First-principles data

Calculations on HfHg3Se2Br6 [#14] ([100], [010] shear strain component = +1.12%) with r2SCAN meta-GGA yield a hole mass (harmonic mean over directions) of 1.673 m_e, an energy relative to the unstrained cell of 0.158 meV/atom and a shear stress of 0.142 GPa.